* Rh interstitial in a-Nb<sub>2</sub>O<sub>5</sub>, total charge +2, E<sub>F</sub> halfway between the band edges, sample mean over cells with the metal at each cell's lowest-energy site: r2SCAN+rVV10 on r2SCAN geometries (remark: not checked against measurements; a learned potential made the glass) solution energy with respect to elemental bulk Rh 0.23 eV, solution energy relative to a free Rh atom -5.56 eV
* Rh interstitial in a-Ga<sub>2</sub>O<sub>3</sub>, total charge +3, E<sub>F</sub> halfway between the band edges, sample mean over cells with the metal at each cell's lowest-energy site: DD-PBE0 on r2SCAN geometries (remark: not checked against measurements; a learned potential made the glass) solution energy relative to a free Rh atom -4.63 eV
* TiSi [Pnma], V on Si's site: RPBE on r2SCAN geometries (remark: not checked against measurements) V impurity formation energy, referenced to bulk V and bulk Si 2.41 eV
* tetragonal Ta<sub>4</sub>N<sub>3</sub> [I4/mmm], aluminum atom occupying a nitrogen lattice site, vacancy-ordered rock-salt structure, lowest-energy inequivalent site: PBEsol on r2SCAN geometries (remark: not checked against measurements) dissolution energy of Al with bulk Al and N<sub>2</sub> as reference states 7.95 eV
* cubic RhAl [Pm-3m], magnesium atom occupying an aluminum lattice site: RPBE on r2SCAN geometries (remark: not checked against measurements) Mg impurity formation energy, referenced to bulk Mg and bulk Al 0.52 eV
* hexagonal Pd<sub>2</sub>Si [P-62m], tin atom occupying a palladium lattice site, lowest of the nonequivalent sites, elemental-reference or zero-vacancy-energy bounds for the rich limits, equilibrium with other compounds disregarded: PBEsol on r2SCAN geometries (remark: not checked against measurements) solution energy of Sn under Pd-rich conditions, relative to bulk Sn 1.57 eV, solution energy of Sn under Si-rich conditions, relative to bulk Sn 0.42 eV
* orthorhombic TiSi<sub>2</sub> [Cmcm], silver in an interstitial position: r2SCAN (remark: not checked against measurements) Ag defect formation energy (reference: elemental bulk Ag) 4.73 eV
* hexagonal NbSi<sub>2</sub> [P6<sub>2</sub>22], osmium atom occupying a silicon lattice site, element-rich limits at μ<sub>i</sub> = μ<sub>i</sub>(pure element) or where a vacancy formation energy reaches zero, other compounds neglected: optB86b-vdW on r2SCAN geometries (remark: not checked against measurements) solution energy of Os under Nb-rich conditions, relative to bulk Os 1.44 eV, solution energy of Os under Si-rich conditions, relative to bulk Os 2.24 eV
* tetragonal TiAl<sub>3</sub> [I4/mmm], rhodium atom occupying a titanium lattice site, element-rich limits at μ<sub>i</sub> = μ<sub>i</sub>(pure element) or where a vacancy formation energy reaches zero, other compounds neglected: optB86b-vdW on r2SCAN geometries (remark: not checked against measurements) solution energy of Rh under Ti-rich conditions, relative to bulk Rh -0.09 eV, solution energy of Rh under Al-rich conditions, relative to bulk Rh -1.70 eV
* an extra Co atom in amorphous SiOₓ with x = 1.75, charge -1, Fermi level at mid-gap, mean over cells' lowest sites: PBEsol on r2SCAN geometries (remark: not checked against measurements; the glass is a bond-switching model; this method may prefer other sites) solution energy with respect to elemental bulk Co 4.00 eV, solution energy relative to a free Co atom -1.82 eV
* orthorhombic MoN [Pnma], V_Mo–S complex, S at Mo vacancy, 5 Mo and 4 N neighbours, host N displaced off lattice sites, vacancy formation included, S from H<sub>2</sub>S releasing H<sub>2</sub>, elemental Mo reference: RPBE on rescaled r2SCAN geometries (remark: not checked against measurements; the defect's cell may have distorted, which slightly raises its energy) solution energy without ZPE correction 3.76 eV, energy of dissolution (r2SCAN ZPVE included) 3.70 eV
* orthorhombic Ni<sub>2</sub>Si [Pnma], V_Si–He complex, 10 Ni neighboring He, counting the cost of forming the Si vacancy, chemical potentials from gas-phase He and elemental Si: RPBE on rescaled r2SCAN geometries (remark: not checked against measurements) solution energy without ZPE correction 3.95 eV, energy of dissolution (r2SCAN ZPVE included) 4.03 eV
* cubic TaC [Fm-3m], osmium atom occupying a carbon lattice site: r2SCAN (remark: not checked against measurements) defect formation energy of dissolved Os, carbon chemical potential from diamond, Os from its bulk 6.83 eV
* a-GeSe<sub>2</sub>, one Kr atom, most stable site in a single supercell, center 3.33 Å from the nearest unperturbed host atom, shortest guest–host distance d(Kr–Se) = 3.52 Å: PBE0-D3(BJ) on r2SCAN+rVV10 geometries (remark: not checked against measurements; a learned potential made the glass) solution energy (relative to the free gas, negative if bound) -0.20 eV
* cubic Ni<sub>3</sub>Si [Pm-3m], gallium atom occupying a nickel lattice site: r2SCAN (remark: not checked against measurements) Ga impurity formation energy, referenced to bulk Ga and bulk Ni 0.16 eV
* Ta5N6 [P63/mcm], F trapped at a vacancy of Ta, the lowest of the inequivalent Ta sites, F next to 2 Ta and 4 N, including the vacancy's formation, F taken from F2 gas, removed Ta referred to the pure element: PBEsol on rescaled r2SCAN geometries (remark: not checked against measurements; the real crystal is probably full of vacancies, unlike this ideal one; a site further from the vacancy may bind it more) solution energy without ZPE correction 0.67 eV, energy of dissolution (r2SCAN ZPVE included) 0.72 eV